With MACE-MPA-0 (machine-learned potential), we obtain for Hf2NbTiO8 in P-42m (+0.8% uniaxial strain along [001]) a cell volume per atom of 10.9 Å³ per atom.
With PBEsol, we obtain for PbSnO2 in Pma2 a computed band gap of 1.45 eV.
Calculations on BaPbRu2O6 in P4/mmm with MACE-MPA-0 (machine-learned potential) yield a G_VRH of 55.67 GPa, a Hill-averaged Young's modulus of 150.0 GPa, an elastic constant C11 of 210.9 GPa, an elastic constant C12 of 134.3 GPa, an elastic constant C13 of 139.0 GPa and an elastic constant C33 of 232.2 GPa.
Calculations on ordered Cd0.75Zn0.25Se in Pm with PBEsol+D3(BJ) yield a computed band gap of 0.53 eV.
Calculations on ordered CuIn0.5Al0.5O2 in C2/m with LDA yield a computed band gap of 1.00 eV.
With rev-vdW-DF2, we obtain for ordered W0.25Mo0.75Se2 in P-6m2 (+1% uniaxial strain along [1-100]) a cell volume per atom of 21.0 Å³ per atom.
With vdW-DF-cx, we obtain for TiRuIr2Si8 in P2/m (at 4 GPa) a density of states within about 0.4 eV of the Fermi energy of 0.380 states/eV per atom.
Calculations on SiO2 in I-4m2 (+1.5% biaxial strain in the (100) plane, other dimensions held) with WC yield a computed band gap of 6.29 eV. In experiments on unstrained SiO2 (amorphous, fused silica), the band gap is 9.0 eV (298 K).
Calculations on Ba2Ag2PBi in P-6m2 (+0.75% biaxial strain in the (11-20) plane) with PBE yield a computed band gap of 0.00 eV.
With rev-vdW-DF2, we obtain for CdCoCl4 in C2/m (+2.4% biaxial strain in the (100) plane) a cell volume per atom of 23.1 Å³ per atom.
With PBEsol, we obtain for ScInNb2O8 in P2 (+1.5% shear strain between [001] and [010]) a mean nearest-neighbour distance of 1.944 Å, a shortest Sc–neighbor distance in the first coordination shell of 2.055 Å and a distance from scandium to the furthest atom in its first coordination sphere of 2.225 Å.
Calculations on TaZrN in P4/nmm with PBEsol yield a computed band gap of 0.00 eV.